Calculated properties

1. (101)-oriented alpha-cristobalite SiO2 with 4.9 Q3 Si-OH surface sites per nm², band of the O-H stretch of OH bonded to Si (one mode per cell) at the reacting site after the step O-SiMe3* + SiCl4 → O-SiCl3* + SiMe3Cl (earlier: SiMe3(NMe2) binds at O-H and loses NMe2 as HNMe2), 1.6 nm² surface cell: rev-vdW-DF2 (remark: such values missed their lab check in r2SCAN+rVV10; the product may have lower forms) ν̃_harm 3712 cm^-1
2. ferroelectric orthorhombic hafnium oxide, La_Hf, charge state +2, total spin 3/2, approximate point group C1: r2SCAN on HSE06 geometries (remark: a lower, rearranged state exists; the ground state is unsure; the defect's images may have set the spin's place; the electron may be partly the host's own) N↑ − N↓ summed over all Hf atoms -0.09 electrons, N↑ − N↓ summed over all La atoms 0.05 electrons, N↑ − N↓ summed over all O atoms 3.05 electrons